DFT results

| compound | space group | functional | result |
|---|---|---|---|
| C10H14Br2Ru | P-1 | r2SCAN+rVV10 | mh* at 13° from [110] 11 m0; mh* at 15° from [1−11] 23 m0; mh* at 7° from [1−1−1] 34 m0 |
| Y2GeCl8 | C2/m | r2SCAN+rVV10 | hole effective mass at 30° from the c* axis 2.3 m0; hole effective mass along b 2.3 m0; mh* at 10° from [10−1] 8.8 m0 |
| Y3MnGaS7 | P6_3 | DFT-r2SCAN | effective mass of holes in the a–b plane 2.8 m0; effective mass of holes in the c direction 2.2 m0 |
| Tl2Ge2S5 | C2/c | r2SCAN+rVV10 | hole effective mass along b 1.0 m0; valence-band hole effective mass at an angle of 18° to c 1.6 m0; valence-band hole effective mass at an angle of 18° to the reciprocal axis a* 3.1 m0 |
| NH4C2HO4 | P2_1/c | r2SCAN+rVV10 | mh* at 23° from [101] 1.2 m0; hole effective mass along b 5.2 m0; mh* at 4° from [10−1] 33 m0 |
| Sm3NiAlS7 | P63 | DFT-r2SCAN | effective mass of holes in the a–b plane 2.1 m0; effective mass of holes in the c direction 4.0 m0 |
| IrSbAs | P21/c | DFT-r2SCAN | valence-band hole effective mass at an angle of 2° to the reciprocal axis a* 0.15 m0; hole effective mass along b 0.69 m0; valence-band hole effective mass at an angle of 2° to c 0.80 m0 |
| Cs2Tl2TeSe2 | C2/m | r2SCAN+rVV10 | hole effective mass along b 0.55 m0; mh* at 14° from [101] 0.89 m0; mh* at 13° from [10−1] 6.4 m0 |
| BaBiAsO6 | P312 | DFT-r2SCAN | effective mass of holes in the a–b plane 6.2 m0; effective mass of holes in the c direction 5.7 m0 |
| Ra(OH)Cl·2H2O | P4/nmm | r2SCAN+rVV10 | effective mass of holes in the a–b plane 4.4 m0 |
| Na3VO3S | R3c | DFT-r2SCAN | effective mass of holes in the a–b plane 17 m0; effective mass of holes in the c direction 2.5 m0 |
| IBrCl2 | P-1 | r2SCAN+rVV10 | mh* at 19° from [101] 1.1 m0; mh* at 14° from [1−1−1] 2.9 m0; mh* (26° from b*) 6.1 m0 |
| ordered Cs1.5Na0.5TcO4 | C2/m | DFT-r2SCAN | hole effective mass along b 7.8 m0; valence-band hole effective mass at an angle of 2° to c 27 m0; valence-band hole effective mass at an angle of 2° to the reciprocal axis a* 39 m0 |
| K3ScSb2Se6 | C2/m | r2SCAN+rVV10 | hole effective mass along b 0.36 m0; a-axis hole mass mh,a 0.43 m0 |
| RbBeInCl4 | P21/m | r2SCAN+rVV10 | hole effective mass along b 0.87 m0; mh* at 2° from [101] 2.8 m0; mh* at 16° from [10−1] 30 m0 |
| Na2SrWF8 | Pmmm | r2SCAN+U | effective mass of holes in the c direction 4.0 m0; a-axis hole mass mh,a 5.4 m0; hole effective mass along b 8.5 m0 |
| HgC3NH4Cl2 | P-1 | r2SCAN+rVV10 | mh* at 5° from [01−1] 0.66 m0; valence-band hole effective mass at an angle of 25° to the reciprocal axis a* 3.7 m0; mh* at 13° from [111] 9.1 m0 |
| KNbS2 | P6_3/mmc | DFT-r2SCAN | effective mass of holes in the a–b plane 0.67 m0; effective mass of holes in the c direction 0.42 m0 |
| beta-mercurous molybdate | P2_1/c | r2SCAN+rVV10 | a-axis hole mass mh,a 0.57 m0; hole effective mass along b 0.96 m0; effective mass of holes along c* 3.1 m0 |
| RbPtH2Cl8 | P-1 | r2SCAN+rVV10 | mh* (14° from b*) 3.0 m0; mh* at 18° from [101] 5.2 m0; mh* at 14° from [10−1] 6.8 m0 |
| C7H7N3O6 | P-1 | r2SCAN+rVV10 | hole effective mass at 4° from the a axis 1.8 m0; hole effective mass at 4° from the c* axis 16 m0 |
| ZnSiN2 (zinc silicon nitride) | I-42d | DFT-r2SCAN | effective mass of holes in the a–b plane 1.3 m0; effective mass of holes in the c direction 1.6 m0 |
| YBi2O4I | P4/mmm | DFT-r2SCAN | effective mass of holes in the a–b plane 0.51 m0 |
| C18H12CuN2O2 | P2_1/c | r2SCAN+rVV10 | valence-band hole effective mass at an angle of 16° to the reciprocal axis a* 2.1 m0; hole effective mass along b 5.7 m0 |